Calculations on neutral Ge_Pt (5-fold site) in La₂Pt₃InGe₄ [P4̄m2, No. 115] (supercell of 30 atoms) with optB88-vdW yield a density of states within about 0.4 eV of the Fermi level of 0.294 states/eV per atom.
With r²SCAN, we obtain for neutral V_Bi (site 2 of 2) in BaBi₄O₆Br₂ [I4/mmm, No. 139] (supercell of 26 atoms) a density of states within about 0.4 eV of the Fermi level of 0.133 states/eV per atom.
Calculations on Fe_Pt in a sheet of PtS₂ (25% Fe substitution) with HSE06 (remark: doubtful) yield a work function of 6.22 eV.
With HSE06, we obtain for Te_P (site 2 of 3) in GaAlNP [Cm, No. 8] (sublattice concentration 1/9) (remark: doubtful: it includes the strain energy of another functional's geometry) a substitution energy of 2.43 eV.
Calculations on a neutral H interstitial in Pd12In3Sb [P4/mmm] (32-atom cell, from the pure elements) with PBEsol yield a formation energy of -0.51 eV.
With LDA, we obtain for neutral Hᵢ in Ge₅Te₆ [C2/m, No. 12] (supercell of 33 atoms) a density of states within about 0.4 eV of the Fermi level of 0.431 states/eV per atom.
Calculations on Ni_Cu in TmFe₄Cu₃O₁₂ [Im3̄, No. 204] (sublattice concentration 1/6) with PBEsol yield a lattice constant a of 7.070 Å, a mean distance from the doped site to its 4 nearest neighbours of 1.843 Å and a change in volume per atom of -0.325 %.
With PBEsol, we obtain for Ba₂TeH₂ [I4/mmm, No. 139] a volume of 25.6 Å³/atom.
Calculations on the YRhGa (010) surface [Pnma, No. 62] (8.5 Å thin film) with LDA yield a density of states within about 0.2 eV of the Fermi level of 0.710 states/eV per atom.
Calculations on NiAuSn₆ [R3̄, No. 148] with HSE06 yield a computed band gap of 0.00 eV.
Calculations on a (010)-oriented film of Ti₃V₂C₅ (roughly 8 Å in thickness, outermost Ti sites occupied by Ta) with PBEsol yield a work function of 3.81 eV.
Calculations on neutral Nb_Al in Nb₃Ru₄Al [P4/mmm, No. 123] (vs. pure elements, 32 atoms/cell) with PET-OMAD-S (machine-learned potential) yield a formation energy of 1.57 eV.
With PET-MAD-S 1.6 (machine-learned potential), we obtain for the MgLaCuZn (110) surface [F4̄3m, No. 216] (4.9 Å thin film) a surface energy of 0.92 J/m2.
With HSE12s+SOC, we obtain for a (100)-oriented film of MgAg₂Cu (t_film ≈ 10 Å, surface ∥ parent {110}_tet, Cd replacing the outermost Ag) a density of states within about 0.2 eV of the Fermi level of 0.254 states/eV per atom.
With N12, we obtain for Hf5VRu4 [P4/mmm] (remark: not the ground state; doubtful) a density of states within about 0.2 eV of the Fermi level of 0.644 states/eV per atom.
In the lab, ZrPt3 (P63/mmc) shows a formation enthalpy of -552 kJ/mol (298 K). Calculations on Cu3Au-type ZrPt₃ with r²SCAN yield a formation energy of -1.11 eV/atom.
Calculations on neutral V_Si (site 4 of 9) in SnSi₃ [P3m1, No. 156] (36-atom supercell, Si-rich conditions) with HSE06 (remark: doubtful: it includes the strain energy of another functional's geometry) yield a formation energy of 3.97 eV.
With SG4, we obtain for the Ta₃Mo₃C₄ (110) surface [P4mm, No. 99] (4.4 Å thin film) a density of states within about 0.2 eV of the Fermi level of 0.390 states/eV per atom.
With HSE06, we obtain for the In₃Al₂P₃As₂ (100) surface [Imm2, No. 44] (6.1 Å thin film) a surface energy of 0.76 J/m2.
As measured, Al0.8Ga0.2Sb (alloy, F-43m) has a band gap of 1.49 eV (300 K, cast ingot, p-type 8.6e17 to 2.8e18 cm-3, optical). Calculations on a neutral Ga-on-Al antisite in GaAl4Sb5 [I-4] (30-atom cell) with HSE06 yield a computed widest gap near the Fermi level of 1.623 eV and a computed gap between filled and empty levels of 1.623 eV.
With r²SCAN, we obtain for the (0001) surface of Cs2TaBr6 [P-3m1] (12.5 Å film) a density of states within about 0.2 eV of the Fermi level of 1.186 states/eV per atom.
With HSE06, we obtain for Sn_Ti in LiNbO3-type ZnTiO₃ [R3c, No. 161] (sublattice concentration 1/8) a substitution energy of 4.77 eV.
With mBEEF, we obtain for Cd substituting for Au in KAuC2 [P4/mmm] (1 in 8) (remark: doubtful: it includes the strain energy of another functional's geometry) a substitution energy of 1.82 eV.
Calculations on MgY₅Sc₄ [P4/mmm, No. 123] with PBEsol yield a formation energy of 0.03 eV/atom.
With HSE06, we obtain for a neutral Sr vacancy (20-fold site) in SrPd2Zn [C2/m] (36-atom cell) a density of states within about 0.4 eV of the Fermi level of 0.260 states/eV per atom.
Calculations on In substituting for Mg in Mg3RhPd2Ga3 [P-62m] (1 in 9) with r²SCAN yield a substitution energy of 0.41 eV.
Calculations on Ru_Ta in GdTaO₄ [P2/c, No. 13] (sublattice concentration 1/4) with SOGGA (remark: doubtful: it includes the strain energy of another functional's geometry) yield a substitution energy of 7.73 eV.
Calculations on the Hf₂PdCu₂ (100) surface [P4/mbm, No. 127] (6.8 Å thin film) with OFR2 yield a work function of 3.81 eV.
With r²SCAN, we obtain for the (101) surface of ScHfAg4 [P4/mmm] (13.0 Å film) a work function of 4.36 eV.
Calculations on AlTaNbW5 [Pm] with MS1 (remark: doubtful: it includes the strain energy of another functional's geometry) yield an energy of mixing from AlTa2W5 and AlNb2W5 in the Pm structure of 1.082 meV/atom.
With PBEsol, we obtain for the Zr₂CoGe (001) surface [P2₁/m, No. 11] (20.6 Å thin film) a work function of 3.01 eV.
With r2SCAN+rVV10, we obtain for Cd_Ag in Ag₃AsO₄ [P4̄3n, No. 218] (sublattice concentration 1/12) a density of states within about 0.4 eV of the Fermi level of 0.049 states/eV per atom.